Calculated properties

| Formula | Symmetry | Method | E_exf (RPA) [meV/Å^2] |
|---|---|---|---|
| SnNaP | R3m | the RPA on parting layers (on PBEsol's orbitals, with r²SCAN+rVV10's spacing and relaxation) | 74.2 |